DD-PBE0 on HSE06 geometries run on monoclinic hafnium dioxide in P21/c, substitutional silver on the hafnium site, charge 0, spin 1/2, about C1 symmetry, nucleus: Hf with 7 O at 2.04 to 2.25 Å, 3.48 Å from the atom with the most spin (remark: the isotropic part lacks core polarization) finished: isotropic ¹⁷⁷Hf hyperfine coupling a = -5.54 MHz, axial ¹⁷⁷Hf hyperfine coupling b (A∥ = a + 2b) = 0.36 MHz